Simulation summary

We ran LAK on r2SCAN geometries on a Ga atom (bonded to 4 O; 2.98 Å from the defect) at interstitial H (charge -1; as H on metal; nearest metals In at 1.8 Å, In at 2.0 Å, Ga at 2.7 Å, Ga at 2.9 Å and Ga at 3.0 Å) in amorphous In-Ga oxide (In:Ga = 1:2) (remark: such values missed their lab check; a learned potential made the glass; usually not the lowest form at this charge) and found that its quadrupole coupling C_Q of ⁷¹Ga is 9.8 MHz.

We ran HSE06 on r2SCAN geometries on a Ga atom (bonded to 4 O; 3.93 Å from the defect) at an O vacancy with one H 2.6 Å away (charge -1; as H on metal; the missing O was bonded to 4 Ga; the metals nearest to the vacant site are Ga at 1.5 Å, Ga at 1.8 Å, Ga at 2.3 Å, Ga at 2.3 Å and Ga at 3.3 Å) in non-crystalline Ga2O3 (remark: such values missed their lab check; a learned potential made the glass; metals trap two of the electrons; the sign means little, as η is near 1) and found that its quadrupole coupling C_Q of ⁷¹Ga is -18.1 MHz.

We ran r2SCAN on a Ga atom (bonded to 5 O; to 6 O without the defect; 2.38 Å from the defect) at an O vacancy (charge +2; the missing O was bonded to 3 Ga; nearest metals Ga at 2.4 Å, Ga at 2.8 Å, Ga at 2.9 Å, Ga at 3.2 Å and Ga at 3.3 Å) in a-InGaZnO (In:Ga:Zn = 1:4:1) (remark: such values missed their lab check; a learned potential made the glass; includes a lasting rearrangement of the glass; the sign means little, as η is near 1) and found that its quadrupole coupling C_Q of ⁷¹Ga is 21.0 MHz and its field-gradient asymmetry η is 0.91.

When a Ga atom (bonded to 4 O; to 5 O without the defect; 2.43 Å from the defect) at an O vacancy (charge +2; the missing O was bonded to 2 Ga and 2 Zn; nearest metals Ga at 2.1 Å, Zn at 2.2 Å, Ga at 2.4 Å, Ga at 3.5 Å and Zn at 3.5 Å) in amorphous gallium-zinc oxide (2:1 Ga:Zn) is calculated with HSE06 on r2SCAN geometries (remark: such values missed their lab check; a learned potential made the glass; includes a lasting rearrangement of the glass), the quadrupole coupling C_Q of ⁷¹Ga is 27.2 MHz.

We ran r2SCAN with semicore states on a Ga atom (bonded to 5 O at 1.82 to 2.01 Å) in amorphous indium-gallium oxide (1:5 In:Ga) (defect-free, quenched sample 5) (remark: such values missed their lab check; a learned potential made the glass) and found that its quadrupole coupling C_Q of ⁷¹Ga is 22.2 MHz.

When a Ga atom (bonded to 4 O; 3.16 Å from the defect) at an O vacancy (charge 0; the missing O was bonded to 2 Ga and 1 Zn; nearest metals Ga at 1.6 Å, Ga at 1.6 Å, Zn at 2.3 Å, Ga at 2.9 Å and Ga at 3.2 Å) in amorphous Ga-Zn oxide (Ga:Zn = 5:1) is calculated with HSE06 on r2SCAN geometries (remark: such values missed their lab check; a learned potential made the glass), the quadrupole coupling C_Q of ⁷¹Ga is -11.5 MHz.

When a Ga atom (bonded to 4 O; 3.82 Å from the defect) at an O vacancy holding one H (charge +1; as H on metal; the missing O was bonded to 1 In and 2 Zn; nearest metals Zn at 1.8 Å, In at 2.0 Å, Zn at 2.6 Å, Zn at 3.4 Å and Zn at 3.4 Å) in amorphous In-Ga-Zn oxide (In:Ga:Zn = 2:1:3) is calculated with r2SCAN (remark: such values missed their lab check; a learned potential made the glass), the quadrupole coupling C_Q of ⁷¹Ga is -11.8 MHz and the field-gradient asymmetry η is 0.60.

We ran r2SCAN with semicore states on a Ga atom (bonded to 4 O at 1.83 to 1.89 Å) (the higher in coupling of 2 such) in a-InGaZnO (In:Ga:Zn = 2:3:1) (defect-free, quenched sample 7) (remark: such values missed their lab check; a learned potential made the glass) and found that its quadrupole coupling C_Q of ⁷¹Ga is 22.4 MHz.

When a Ga atom (bonded to 4 O at 1.81 to 1.86 Å) in a-InGaZnO (In:Ga:Zn = 2:1:2) (defect-free, quenched sample 6) is calculated with r2SCAN with semicore states (remark: such values missed their lab check; a learned potential made the glass), the quadrupole coupling C_Q of ⁷¹Ga is -13.2 MHz.

When a Ga atom (bonded to 4 O; 3.02 Å from the defect) at an O vacancy (charge +2; the missing O was bonded to 1 In and 2 Ga; nearest metals Ga at 2.1 Å, In at 2.3 Å, Ga at 2.4 Å, Ga at 3.0 Å and In at 3.5 Å) in amorphous In-Ga oxide (In:Ga = 1:1) is calculated with HSE06 on r2SCAN geometries (remark: such values missed their lab check; a learned potential made the glass), the quadrupole coupling C_Q of ⁷¹Ga is 10.2 MHz.

When a Ga atom (bonded to 5 O; 3.42 Å from the defect) at interstitial H (charge -1; as H on metal; nearest metals In at 1.8 Å, Ga at 2.5 Å, Zn at 2.7 Å, In at 3.0 Å and Ga at 3.1 Å) in a-InGaZnO (In:Ga:Zn = 3:2:1) is calculated with LAK on r2SCAN geometries (remark: such values missed their lab check; a learned potential made the glass; usually not the lowest form at this charge; the sign means little, as η is near 1), the quadrupole coupling C_Q of ⁷¹Ga is -29.7 MHz.

When a Ga atom (neighbours O at 1.83, 1.86, 2.08 and 2.11 Å; H at 1.54 Å; nearest metal In at 3.20 Å; 1.54 Å from the defect) at an O vacancy holding two H (charge 0; as two H on metals; the missing O was bonded to 1 In and 2 Ga; nearest metals Ga at 1.9 Å, Ga at 2.0 Å, In at 2.5 Å, In at 3.1 Å and In at 3.3 Å) in amorphous indium-gallium oxide (2:1 In:Ga) is calculated with LAK on r2SCAN geometries (remark: such values missed their lab check; a learned potential made the glass), the quadrupole coupling C_Q of ⁷¹Ga is -35.4 MHz and the field-gradient asymmetry η is 0.68.

When a Ga atom (bonded to 4 O at 1.81 to 1.88 Å) (the higher in coupling of 2 such) in amorphous gallium-zinc oxide (1:2 Ga:Zn) (defect-free, quenched sample 6) is calculated with r2SCAN with semicore states (remark: such values missed their lab check; a learned potential made the glass), the quadrupole coupling C_Q of ⁷¹Ga is 16.0 MHz.

When a Ga atom (with a share of the trapped electrons; neighbours O at 1.86, 1.89 and 1.95 Å; nearest metal Ga at 2.58 Å; 1.44 Å from the defect) at an O vacancy with one H 2.1 Å away (charge -1; as H on metal; the missing O was bonded to 2 Ga and 1 Zn; the metals nearest to the vacant site are Ga at 1.4 Å, Ga at 1.4 Å, Zn at 1.9 Å, Ga at 3.8 Å and In at 3.8 Å) in low-density amorphous structure of InGaZnO4 at 5.24 grams per cubic centimetre is calculated with HSE06 on r2SCAN geometries (remark: such values missed their lab check; a learned potential made the glass; metals trap two of the electrons, and in HSE06 such forms are almost never as stable as charge +1), the quadrupole coupling C_Q of ⁷¹Ga is -17.6 MHz and the field-gradient asymmetry η is 0.59.

We ran r2SCAN with semicore states on a Ga atom (bonded to 4 O at 1.81 to 1.90 Å) in amorphous In-Ga-Zn oxide (In:Ga:Zn = 1:2:1) (defect-free, quenched sample 8) (remark: such values missed their lab check; a learned potential made the glass) and found that its quadrupole coupling C_Q of ⁷¹Ga is -22.4 MHz.

We ran r2SCAN on a Ga atom (bonded to 4 O; 1.78 Å from the defect) at an O vacancy (charge +2; the missing O was bonded to 3 Ga; nearest metals Ga at 1.8 Å, Ga at 1.8 Å, Ga at 2.3 Å, Zn at 3.3 Å and Zn at 3.4 Å) in amorphous gallium-zinc oxide (1:1 Ga:Zn) (remark: such values missed their lab check; a learned potential made the glass; includes a lasting rearrangement of the glass) and found that its quadrupole coupling C_Q of ⁷¹Ga is 10.1 MHz and its field-gradient asymmetry η is 0.79.

When a Ga atom (bonded to 4 O; 3.80 Å from the defect) at an O vacancy holding one H (charge +1; as H on metal; the missing O was bonded to 2 Ga and 1 Zn; nearest metals Ga at 1.8 Å, Zn at 2.0 Å, Ga at 2.8 Å, Zn at 3.3 Å and Ga at 3.5 Å) in a-InGaZnO (In:Ga:Zn = 1:3:2) is calculated with HSE06 on r2SCAN geometries (remark: such values missed their lab check; a learned potential made the glass; includes a lasting rearrangement of the glass), the quadrupole coupling C_Q of ⁷¹Ga is -12.1 MHz.